With HSE06 on r2SCAN geometries, we obtain for an O atom (bonded to 3 In and 1 Zn; 3.62 Å from the defect) at an O vacancy (charge 0; the missing O was bonded to 2 In and 2 Zn; nearest metals In at 1.8 Å, Zn at 2.0 Å, Zn at 2.1 Å, In at 2.4 Å and Zn at 3.2 Å) in amorphous In-Ga-Zn oxide (In:Ga:Zn = 3:1:1) (remark: such values missed their lab check; a learned potential made the glass) a quadrupole coupling C_Q of ¹⁷O of 1.91 MHz.

With DFT-r2SCAN, we obtain for an O atom (bonded to 1 Ga and 3 Zn; 2.97 Å from the defect) at an O vacancy holding two H (charge +2; as one H on metal and a hydroxyl; the missing O was bonded to 4 Zn; nearest metals Zn at 2.0 Å, Zn at 2.3 Å, Zn at 2.3 Å, Zn at 2.3 Å and Zn at 3.5 Å) in amorphous mixed oxide of indium, gallium and zinc in the atomic proportions 1:1:4 (remark: such values missed their lab check; a learned potential made the glass; the sign means little, as η is near 1) a quadrupole coupling C_Q of ¹⁷O of 2.46 MHz and a field-gradient asymmetry η of 0.95.

Calculations on an O atom (bonded to 3 Ga at 1.89 to 2.02 Å) in amorphous oxide of In and Ga in the atomic ratio 1:5 (pristine structure from quench run 2) with r2SCAN with semicore states (remark: such values missed their lab check; a learned potential made the glass) yield a quadrupole coupling C_Q of ¹⁷O of 6.22 MHz.

With DFT-r2SCAN, we obtain for an O atom (bonded to 1 In and 2 Ga; 2.74 Å from the defect) at an O vacancy holding two H (charge 0; as two H on metals; the missing O was bonded to 2 In, 1 Ga and 1 Zn; nearest metals Ga at 1.8 Å, In at 2.2 Å, In at 2.3 Å, Zn at 2.3 Å and In at 3.6 Å) in amorphous InGaZnO4 (cooled at 270 K/ps) (remark: such values missed their lab check; a learned potential made the glass) a quadrupole coupling C_Q of ¹⁷O of 4.47 MHz and a field-gradient asymmetry η of 0.48.

Calculations on an O atom (neighbours Ga at 1.92 Å (which has 4 O), Zn at 1.99 Å (4 O), Zn at 2.06 Å (4 O), In at 2.28 Å (6 O); 2.36 Å from the defect) at an O vacancy holding one H (charge +1; as H on metal; the missing O was bonded to 2 Ga and 1 Zn; nearest metals Ga at 1.7 Å, Ga at 1.9 Å, Zn at 2.0 Å, In at 3.2 Å and Zn at 3.4 Å) in amorphous In-Ga-Zn oxide (In:Ga:Zn = 1:1:2) with DFT-r2SCAN (remark: such values missed their lab check; a learned potential made the glass) yield a quadrupole coupling C_Q of ¹⁷O of 2.32 MHz and a field-gradient asymmetry η of 0.25.

With HSE06 on r2SCAN geometries, we obtain for an O atom (bonded to 1 In and 3 Zn; 3.90 Å from the defect) at interstitial H (charge +1; as a hydroxyl; nearest metals Zn at 2.3 Å, Zn at 2.3 Å, Zn at 2.7 Å, Zn at 2.7 Å and Ga at 2.8 Å) in amorphous mixed oxide of indium, gallium and zinc in the atomic proportions 2:1:3 (remark: such values missed their lab check; a learned potential made the glass) a quadrupole coupling C_Q of ¹⁷O of -2.30 MHz.

With HSE06 on r2SCAN geometries, we obtain for an O atom (bonded to 1 In and 4 Zn; to 1 In and 3 Zn without the defect; 3.11 Å from the defect) at interstitial H (charge -1; as a hydroxyl; nearest metals Zn at 2.2 Å, In at 2.5 Å, In at 2.7 Å, Ga at 3.3 Å and Ga at 3.3 Å) in amorphous mixed oxide of indium, gallium and zinc in the atomic proportions 3:1:2 (remark: such values missed their lab check; a learned potential made the glass; the structure isn't a minimum in HSE06; it may ionize in a larger cell; metals trap two of the electrons, and in HSE06 such forms are almost never as stable as charge +1; includes a lasting rearrangement of the glass) a quadrupole coupling C_Q of ¹⁷O of 0.99 MHz.

Calculations on an O atom (neighbours Ga at 1.85 Å (which has 6 O), Ga at 1.96 Å (5 O), In at 2.01 Å (5 O); 2.88 Å from the defect) at an O vacancy holding one H (charge -1; as H on metal; the missing O was bonded to 1 In and 2 Ga; nearest metals Ga at 1.9 Å, Ga at 2.1 Å, In at 2.2 Å, In at 3.5 Å and Ga at 3.7 Å) in amorphous In-Ga oxide (In:Ga = 1:1) with HSE06 on r2SCAN geometries (remark: such values missed their lab check; a learned potential made the glass; metals trap two of the electrons, and in HSE06 such forms are almost never as stable as charge +1) yield a quadrupole coupling C_Q of ¹⁷O of 5.47 MHz and a field-gradient asymmetry η of 0.28.